We ran MACE-MPA-0+D3(BJ) (machine-learned potential) on Ba3SnO5 (I4/mcm, #140) and found that its Voigt–Reuss–Hill shear modulus is 31.16 GPa, its isotropic Young's modulus in the Voigt–Reuss–Hill (VRH) scheme is 80.74 GPa, its elastic stiffness constant C11 is 97.99 GPa, its elastic stiffness constant C12 is 36.17 GPa, its elastic stiffness constant C13 is 53.76 GPa and its elastic stiffness constant C33 is 118.6 GPa.

We ran revPBE on AuAg(010) (Pmmn, #59) (film thickness 12.1 Å) and found that its WF is 4.43 eV.

When a (010)-oriented film of WMo (~9 Å thick ({110} of the parent cubic lattice), outermost Mo replaced by Nb) is calculated with GGA-PBE, the WF is 4.62 eV.

We ran GGA-PBE on a B dopant on a C site (B_C) in MAX-phase niobium gallium carbide (1 out of 8) and found that its DOS near EF (about ±0.4 eV) is 0.407 states/eV per atom.